DFT results

Calculations on the reaction RuClBr$_3$(g) + e⁻ → RuClBr$_2$⁺(g) + Br⁻(g) + e⁻ with PBE0-D3(BJ)//ωB97X-D3(BJ) (remark: not checked against measurements; a ground state's spin is unsure) yield a thermochemical threshold at 0 K of 7.92 eV.

With LDA on r2SCAN+rVV10 geometries, we obtain for a free-standing (210) film of 16 cation layers cut from rock salt (Fm-3m) MgO (bare) (remark: not checked against measurements) a surface energy γ (mean of both faces) of 1.9 J/m2, an energy relative to the bulk rock salt (Fm-3m) phase of 296.4 meV per cation and an abs. face-to-face vacuum-level offset of 0.00 eV.

Calculations on the (102) surface of Ni2Si (space group Pnma) (outer planes as cut: Si/Ni/Ni/Ni2 at depths of 0.0/0.2/0.7/1.1 Å, axes: 5.0 × 3.7 × 7.0 Å) with optB88-vdW//rev-vdW-DF2 (remark: not checked against measurements) yield an electron work function of 5.1 eV. When Ni2Si (Pnma) is measured, the work function is 4.79 eV (polycrystal).

Calculations on the reaction O-SiMe3* + SiH2Cl2 → O-SiH2Cl* + SiMe3Cl (inhibitor's displacement; following O-H* + SiMe3(NMe2) → O-SiMe3* + HNMe2; the grafted Si is bonded to one O of the surface) on α-cristobalite SiO2(101) with 4.9 single silanols per nm² (1.63 nm² cell) with r2SCAN+rVV10 (remark: not checked against measurements; other bonds change too) yield a ΔE$_{rxn}$ from the separated reactants to the separated products of 0.02 eV, a ΔE$_{rxn}$ from the separated reactants to the adsorbed products, prior to desorption of -0.36 eV and an E$_{des}$ of the gaseous product of 0.38 eV.

Calculations on one Cr atom on free-standing monolayer 1H-MoS2 with a vacancy of one Mo and three of its S neighbours (cut from the upper face) with RPBE on r2SCAN+rVV10 geometries (remark: the same calculation in r2SCAN+rVV10 missed its lab check) yield an adsorption energy at the most stable site, relative to the isolated atom (positive = bound) of 4.22 eV, a transition-state energy for penetration relative to the free atom of -4.12 eV, an energy of the most strongly bound site measured from the adatom state on the pristine sheet of -3.38 eV and an energy difference between the penetration transition state and an adatom on the pristine sheet, positive if the transition state is higher of -3.29 eV.

With ωB97X-D3(BJ), we obtain for the gas-phase protolysis TaCl5 + N2H4 → Ta(NH2NH)Cl4 + HCl a d(Ta–N) of the new bond in the first product of 1.95 Å, a BO_Mayer(Ta–N) of the new bond in product 1 of 1.58, a Hirshfeld stockholder charge on the first product's tantalum atom of 0.59 e, a newly formed H–Cl bond distance in product 2 of 1.28 Å and a Mayer bond order of the second product's new hydrogen–chlorine bond of 0.99.

With HSE06 (relaxed in HSE06), we obtain for H interstitial in amorphous In-Ga-Zn-O (In:Ga:Zn = 5:1:3) (average over sites) (remark: a learned potential made the glass; not checked against measurements; leaves out levels buried in the valence band, so may be too shallow; some of its traps are shallow in r2SCAN, and may ionise in a larger cell) a filled Kohn-Sham defect level relative to the conduction band minimum (charge -1, as a hydroxyl beside two trapped electrons) of -0.69 eV.

With r²SCAN, we obtain for manganese on a lattice site in hcp Ru (space group P6$_3$/mmc) (remark: the same calculation in PBEsol missed its lab check) an algebraically smallest eigenvalue of P$_{ij}$, the elastic dipole tensor (positive if the crystal expands) of -1.2 eV, an intermediate eigenvalue of the elastic dipole tensor (positive for lattice expansion) of -1.2 eV and a largest eigenvalue of the defect force-dipole tensor (positive when the defect expands the lattice) of 0.4 eV.

Calculations on the sulfur–rhodium neutral-atom pair in isolation (lowest electronic state found, head-on collision, vs. center-of-mass energy) with scalar-relativistic ωB97M-V (remark: not checked against measurements) yield a distance of closest approach at 1000 eV of 0.547 Å and a distance of closest approach at 3000 eV of 0.3746 Å.

Calculations on an In atom (bonded to 5 O at 2.01 to 2.32 Å) in low-density a-InGaZnO$_4$ (ρ = 5.53 g/cm³) (quenched structure 4, no defects) with HSE06 on r2SCAN geometries (remark: such values missed their lab check, which had only other elements; a learned potential made the glass; the sign means little, as η is near 1) yield a ¹¹⁵In nuclear quadrupole coupling constant (C_Q) of 286 MHz.

With r2SCAN+rVV10, we obtain for rutile TiO$_2$ with 2 Ti replaced by Sc and 1 oxygen vacancy in a supercell of 8 formula units (coherent epitaxial (101) film on RuO$_2$, most stable of the arrangements tested, P1 structure) (remark: not checked against measurements) an effective co-ordination number of scandium of 6, a maximum atomic displacement of Sc relative to its ideal position of 0.09 Å and a maximum atomic displacement of O relative to its ideal position of 0.21 Å.

With r²SCAN, we obtain for tungsten at an interstitial site in diamond cubic Si (most stable configuration of each charge state) a lowest principal elastic dipole moment at charge +1 and E$_F$ = E$_v$ (positive sign: defect expands the lattice) of 2.6 eV, an elastic dipole P$_{mid}$ (intermediate eigenvalue, positive for outward expansion of the crystal), charge +1, E$_F$ = VBM of 2.9 eV and a largest principal elastic dipole component, q = +1, Fermi level referenced to and set at the VBM (positive sign for lattice dilation) of 2.9 eV.